Calculated properties

HISS predicts that an O vacancy near the interface of SiO2 on Si3N4 (model 2) (distance to interface 1 = 4.2 Å, in a-SiO2, Si coordination number 2) (remark: one site in one model; shallow levels aren't counted) has a charge state stable throughout the band gap of amorphous Si3N4 of 0.00 e. PBEsol on HSE06 geometries predicts that a Mg-on-Hf substitution paired with a W-on-Hf substitution in monoclinic HfO2 (space group P2_1/c) (charge -1, spin 1/2, about C1 symmetry, nucleus: O with 3 Hf at 2.15 to 2.26 Å and 1 W at 2.17 Å, 2.17 Å from the atom with the most spin) has a ¹⁷O isotropic hyperfine coupling constant of -1.21 MHz, an anisotropic ¹⁷O hyperfine coupling constant b (A∥ = a + 2b) of -4.55 MHz, a nuclear quadrupole coupling constant of ¹⁷O of -1.94 MHz and a spin-up minus spin-down electron count in the atom's Voronoi cell of 0.041 electrons.